Q: What does DFT-r2SCAN give for Ru₄YB₄ (space group I4₁/acd, no. 142)?
A: The R(450 nm) is 53 %, the R(550 nm) is 56 %, the R(633 nm) is 57 % and the R(650 nm) is 57 %.

Q: What does DFT-r2SCAN give for RuLiCsF₆ (space group P312, no. 149)?
A: The E_VBM − E_VBM(opposite spin) is 0.76 eV and the E_CBM(opposite spin) − E_CBM is 1.77 eV.